Calculated properties

Fe₂Ir₂YZr (space group #44)
functional: r²SCAN
ρ: 11.29 g/cc
cohesive energy Ec: 6.15 eV per atom
total density of states (TDOS) at EF: 0.573 per eV per atom